Computed values

LiCuHPS4 in P1 by HSE06 -> calculated electronic band gap 2.9 eV